With RPBE//r2SCAN+rVV10, we obtain for the removal of one surface atom as SiCl3(g) on silicon (111) surface, fully hydrogen-terminated with one H per top Si atom, after adsorbing 5.2 HCl per nm² (1.15 nm² cell) (remark: not checked against measurements; a rebuilt layer, which a real surface needn't reach; an upper bound) a removal energy of the most easily removed site found, with surface species providing any ligands of 2.57 eV.